DFT results

Q: What does B3PW91 give for CsRbH4P2 [Pm]?
A: The computed smallest direct gap is 3.376 eV.

Q: What does HSE give for HfTiN2S [I4mm, tetragonal] (-0.5% biaxial strain in the (001) plane)?
A: The computed smallest direct gap is 1.738 eV.

Task: estimate the HISS result for Na2AgBi [Cmcm, orthorhombic].
Answer: computed smallest direct gap 1.156 eV and hole effective mass (harmonic mean over directions) 0.399 m₀

Q: What does Hartree-Fock give for VF5 [P4/n, tetragonal] (at 3 GPa)?
A: The computed smallest direct gap is 15.47 eV.

Q: What does HSE give for HfZrGe2O8 [Cmmm, orthorhombic]?
A: The computed smallest direct gap is 3.216 eV.

Q: What does RS-DDH+SOC give for BiInSb2S6 [Cm, monoclinic]?
A: The computed smallest direct gap is 1.344 eV.

Task: estimate the HSE result for AgAuIn2S4 [I-4, tetragonal].
Answer: computed smallest direct gap 0.908 eV

Q: What does GW (G0W0@HSE06) give for In4Ga3AlSb8 [P-4m2, tetragonal]?
A: The computed smallest direct gap is 0.765 eV.